formula, space group, method, excess enthalpy over a mechanical mixture of Cm In2AlGaSe4 and Cm In2AlGaTe4 [meV atom⁻¹]
In2AlGaTe3Se, Cm, HSE, 0.076